Computed values

gaseous Ti(C5Me5)(OMe)⁺, doublet, cation of: methoxo(pentamethylcyclopentadienyl)titanium
functional: ωB97X-D3(BJ)
zero-point energy: 7.225 eV

gaseous Hf(MeCp)Me⁻, doublet, anion of: methyl(methylcyclopentadienyl)hafnium
functional: ωB97X-D3(BJ)
zero-point energy: 3.884 eV

gaseous Rh(allyl)3⁺, doublet, cation of: tris(allyl)rhodium
functional: ωB97X-D3(BJ)
zero-point energy: 5.881 eV

gaseous ZnCl(dmae)⁻, doublet, anion of: chloro(2-dimethylaminoethoxo)zinc
functional: ωB97X-D3(BJ)
zero-point energy: 3.948 eV

gaseous GaH(OMe)⁺, singlet, cation of: hydrido(methoxo)gallium
functional: ωB97X-D3(BJ)
zero-point energy: 1.334 eV
lowest harmonic wavenumber: 33 cm-1
highest harmonic wavenumber: 3205 cm-1

gaseous Ru(dmae)2⁺, doublet, cation of: bis(2-dimethylaminoethoxo)ruthenium
functional: ωB97X-D3(BJ)
remark: a ground state's spin is unsure
zero-point energy: 8.049 eV

gaseous AsCl2(NCO), name: dichloro(isocyanato)arsine
functional: ωB97X-D3(BJ)
zero-point energy: 0.448 eV
lowest harmonic wavenumber: 23 cm-1
highest harmonic wavenumber: 2328 cm-1

gaseous SnMe2(vinyl)⁺, singlet, cation of: dimethyl(vinyl)tin
functional: ωB97X-D3(BJ)
zero-point energy: 3.124 eV

gaseous SnCl3(NHtBu), name: (tert-butylamido)trichlorotin
functional: ωB97X-D3(BJ)
zero-point energy: 3.888 eV

gaseous WOCl⁻, triplet, anion of: chlorooxotungsten
functional: ωB97X-D3(BJ)
remark: a ground state's spin is unsure
zero-point energy: 0.084 eV

gaseous Si(O)H(OH), name: hydrido(hydroxo)oxosilicon
functional: ωB97X-D3(BJ)
zero-point energy: 0.718 eV
lowest harmonic wavenumber: 335 cm-1
highest harmonic wavenumber: 3883 cm-1

gaseous WOCl4(OMe2)⁺, doublet, cation of: tetrachloro(dimethyl ether)oxotungsten
functional: ωB97X-D3(BJ)
zero-point energy: 2.513 eV

gaseous AuMe(CO)⁺, doublet, cation of: carbonyl(methyl)gold
functional: ωB97X-D3(BJ)
zero-point energy: 1.117 eV
lowest harmonic wavenumber: 80 cm-1
highest harmonic wavenumber: 3206 cm-1

gaseous ZrF4(NHMe2), name: (dimethylamine)tetrafluorozirconium
functional: ωB97X-D3(BJ)
zero-point energy: 2.840 eV

gaseous SiF2(NH2)2⁺, doublet, cation of: diaminodifluorosilane
functional: ωB97X-D3(BJ)
zero-point energy: 1.600 eV

gaseous RuF(NH2)⁺, quartet, cation of: amidofluororuthenium
functional: ωB97X-D3(BJ)
zero-point energy: 0.752 eV
lowest harmonic wavenumber: 109 cm-1
highest harmonic wavenumber: 3559 cm-1

gaseous SnMe(SiH3)⁺, doublet, rearranged, cation of: methyl(silyl)tin
functional: ωB97X-D3(BJ)
zero-point energy: 1.672 eV

gaseous MoCl3(NH2)⁺, doublet, cation of: amidotrichloromolybdenum
functional: ωB97X-D3(BJ)
zero-point energy: 0.813 eV
lowest harmonic wavenumber: 49 cm-1
highest harmonic wavenumber: 3580 cm-1

gaseous ZnMe2(NCMe)⁻, doublet, anion of: (acetonitrile)dimethylzinc
functional: ωB97X-D3(BJ)
remark: the ion is at best metastable
zero-point energy: 3.089 eV

gaseous Ni(MeCp)(allyl), name: (allyl)(methylcyclopentadienyl)nickel
functional: ωB97X-D3(BJ)
zero-point energy: 5.004 eV

gaseous TiCl3(SMe)⁺, doublet, cation of: trichloro(methanethiolato)titanium
functional: ωB97X-D3(BJ)
zero-point energy: 1.171 eV

gaseous TiCl(OH)3, name: chlorotrihydroxotitanium
functional: ωB97X-D3(BJ)
zero-point energy: 1.092 eV
lowest harmonic wavenumber: 152 cm-1
highest harmonic wavenumber: 3936 cm-1

gaseous AlCl2(NMe3), name: dichloro(trimethylamine)aluminium
functional: ωB97X-D3(BJ)
zero-point energy: 3.479 eV

gaseous Co(O2CH)⁻, quartet, rearranged, anion of: (formato)cobalt
functional: ωB97X-D3(BJ)
zero-point energy: 0.603 eV
lowest harmonic wavenumber: 76 cm-1
highest harmonic wavenumber: 2853 cm-1

gaseous InHFCl, name: chlorofluorohydridoindium
functional: ωB97X-D3(BJ)
zero-point energy: 0.245 eV

gaseous GeMe2(OMe)2, name: dimethoxydimethylgermane
functional: ωB97X-D3(BJ)
zero-point energy: 4.306 eV

gaseous SnMe3Ph⁻, doublet, anion of: trimethyl(phenyl)tin
functional: ωB97X-D3(BJ)
remark: the ion is at best metastable
zero-point energy: 5.320 eV

gaseous Zn(O2CH)⁺, singlet, cation of: (formato)zinc
functional: ωB97X-D3(BJ)
zero-point energy: 0.651 eV
lowest harmonic wavenumber: 371 cm-1
highest harmonic wavenumber: 3161 cm-1

gaseous SiH(NsBu2)⁻, doublet, anion of: (di-sec-butylamido)hydridosilicon
functional: ωB97X-D3(BJ)
remark: more diffuse functions might bind the anion more
zero-point energy: 7.064 eV

gaseous AlH3(NHMe2)⁺, doublet, cation of: (dimethylamine)trihydridoaluminium
functional: ωB97X-D3(BJ)
zero-point energy: 3.117 eV

gaseous MoO2Cl(OMe)⁺, doublet, cation of: chloro(methoxo)dioxomolybdenum
functional: ωB97X-D3(BJ)
zero-point energy: 1.263 eV

gaseous WCl5(NH2)⁺, doublet, cation of: amidopentachlorotungsten
functional: ωB97X-D3(BJ)
zero-point energy: 0.864 eV